DFT results

r2SCAN+rVV10 gives antipolar orthorhombic (Pbca) ZrO2 with La on 6.25% of the cation sites and compensating vacancies on 1.56% of the O sites (clamped to the polar phase's (001) plane at -2% biaxial strain, in its own lowest orientation, one quasi-random Zr30La2O63 cell) an effective coordination number of La of 6.5, a mean bond length of La of 2.392 Å, an effective coordination number of Zr of 6.7, a mean bond length of Zr of 2.147 Å, an effective coordination number of O of 3.3 and a mean bond length of O of 2.151 Å. r2SCAN+rVV10 gives vacancy-compensated La-doped HfO2 in the antipolar Pbca structure, 6.25% La on cation sites, 1.56% V_O on O sites (Hf30La2O63 SQS supercell, one configuration, matched to the polar phase's (001) plane at 0% biaxial strain, own lowest-energy orientation) an effective coordination number of La of 6.5, a mean bond length of La of 2.389 Å, an effective coordination number of Hf of 6.7, a mean bond length of Hf of 2.136 Å, an effective coordination number of O of 3.4 and a mean bond length of O of 2.140 Å.